DFT results

- amorphous InGaZnO4 (cooled at 3 K/ps), In atom (with a share of the trapped electrons; neighbours O at 2.17, 2.19, 2.23, 2.38 and 2.50 Å; nearest metal In at 2.86 Å; 1.93 Å from the defect) at an O vacancy holding one H (charge -1; as H on metal; the missing O was bonded to 2 In and 1 Zn; nearest metals In at 1.8 Å, In at 1.9 Å, Zn at 2.2 Å, Ga at 3.3 Å and Zn at 3.5 Å): HSE06 on r²SCAN geometries (remark: such values missed their lab check, which had only other elements; a learned potential made the glass; it may ionize in a larger cell; metals trap two of the electrons, and in HSE06 such forms are almost never as stable as charge +1) quadrupole coupling C_Q of ¹¹⁵In -229 MHz, field-gradient asymmetry η 0.45
- MgO (Fm-3m), Tc on Mg's site, net spin 3 μB at charge +2 and 2 μB at charge +1: r²SCAN (remark: such values missed their lab check) relaxation energy (charge +2, from the geometry of charge +1) 1.12 eV, Huang Rhys factor (charge +2, from the geometry of charge +1) 14, effective phonon energy (charge +2, along the +2/+1 configuration coordinate) 76 meV, relaxation energy (charge +1, from the geometry of charge +2) 1.13 eV, Huang Rhys factor (charge +1, from the geometry of charge +2) 14, effective phonon energy (charge +1, along the +2/+1 configuration coordinate) 75 meV
- wurtzite GaN (P63mc), Be on Ga's site next to Si on Ga's site, charge 0, Cs symmetry, local vibrational mode: the 8th highest of 9, in a phonon gap: r²SCAN (remark: its lab check passed, but had no case like this) harmonic wavenumber 400 cm-1, harmonic wavenumber (³⁰Si in place of ²⁸Si at the defect's Si) 394 cm-1
- CdF₂(111), reaction Cd(CO)* + 2 F* → Cd vacancy + CdF2(CO)(g) at a top Cd atom (originally bonded to 7 F), lateral cell area of 1.50 nm²: rev-vdW-DF2//r²SCAN+rVV10 (remark: not checked against measurements) desorption energy of the etch product 3.94 eV
- zincblende SiC, Cu_{Si}, 3C polytype, charge -1, spin 1, about C3v symmetry, nucleus: Si with 4 C at 1.86 to 1.90 Å, 3.06 Å from the atom with the most spin, mean of 6 alike: HSE net spin on the atom (in its Voronoi cell) 0.013 electrons, net s spin on the atom (in its PAW sphere) -0.001 electrons, net p spin on the atom (in its PAW sphere) -0.002 electrons, net d spin on the atom (in its PAW sphere) 0.008 electrons
- Ti (112̄1)[11̄00] STGB (hcp), laterally clamped tension normal to the boundary at 0 K, bicrystal with 36 sites, least width 5.1 Å, boundary spacing 13 Å, 450 eV energy cutoff, clean bicrystal length as gauge length, tension counted positive: RPBE (remark: a lower structure of the boundary may exist; the cell's two boundaries interact) normal stress (at 30% strain) 15.7 GPa
- a-InGaZnO (In:Ga:Zn = 3:2:1), O atom (neighbours Ga at 1.88 Å (which has 4 O), Ga at 2.01 Å (5 O), In at 2.13 Å (5 O), In at 2.45 Å (5 O); 3.39 Å from the defect) at an O vacancy (charge 0; the missing O was bonded to 1 In, 1 Ga and 2 Zn; nearest metals In at 1.7 Å, Zn at 1.9 Å, Zn at 2.2 Å, Ga at 2.6 Å and In at 3.6 Å): LAK ΔSCF on r²SCAN geometries (remark: not checked against measurements; a learned potential made the glass; includes a lasting rearrangement of the glass) core-level O 1s binding-energy shift (relative to its element's mean in the defect-free film) 0.83 eV
- a-InGaZnO (In:Ga:Zn = 1:2:1), O atom (neighbours Ga at 1.94 Å (which has 5 O), Ga at 1.98 Å (5 O), Zn at 1.99 Å (4 O), Zn at 2.48 Å (4 O); 2.53 Å from the defect) at an O vacancy (charge 0; the missing O was bonded to 1 In and 2 Zn; nearest metals Zn at 1.6 Å, In at 1.6 Å, Zn at 1.9 Å, Ga at 3.4 Å and Ga at 3.6 Å), broadening of 1 eV, energy axis shifted so the ZnO peak matches experiment: r²SCAN with half a core hole (remark: such values missed their lab check; a learned potential made the glass) onset of the O K-edge absorption (where the cross-section reaches 0.25 Mb) 531.73 eV, centroid of the O K-edge absorption (over 528 to 548 eV) 538.53 eV, peak energy of the O K-edge absorption (1st of 3 peaks) 535.5 eV, peak energy of the O K-edge absorption (2nd of 3 peaks) 540.1 eV, peak energy of the O K-edge absorption (3rd of 3 peaks) 542.6 eV